* reaction Ni(dmap)* + H* → Ni* + Hdmap* on Al/Ni-terminated NiAl(110), Hdmap: 1-dimethylamino-2-propanol, dmap: 1-dimethylamino-2-propoxide: optB88-vdW//rev-vdW-DF2 (remark: this method puts whole depositions too far uphill) ΔrE for separately adsorbed species 1.24 eV
* the reaction RuCl2(CO)2* → RuCl2(CO)* + CO* on Ru(0001) precovered with 5.9 Cl per nm², 1.02 nm² cell: r2SCAN+rVV10//rev-vdW-DF2 (remark: this method puts whole depositions too far uphill; an adsorbed state may be short-lived) ΔrE for separately adsorbed species -0.34 eV
* the reaction CH2CH* → CH2C* + H* on Mo(110): rev-vdW-DF2 (remark: not checked against measurements) ΔrE for separately adsorbed species -0.21 eV
* a-Si3N4 (NH2 areal density = 4.3 nm⁻², NH areal density = 4.3 nm⁻²), etch step (*N)3Si(NH2) + HF(g) + NH3(g) → (*N)2SiF(NH2) + *NH + NH3(g) (HF breaking the Si-N back bond, with NH3 as the proton's relay), Si site, reactant r(Si-N) = 1.72, 1.75, 1.77, 1.77 Å, rupture of the 1.77 Å bond, A_cell = 1.16 nm²: r2SCAN+rVV10 (remark: not checked against measurements; its edge-sharing tetrahedra may be unusually reactive; one patch of a glass that a learned potential made; one site of one small amorphous model; the surface is metastable, as it has a lower form) energy of the separated products relative to the separated reactants -1.23 eV, reaction energy from separated reactants to adsorbed products -1.60 eV, desorption energy E_des of the volatile product 0.38 eV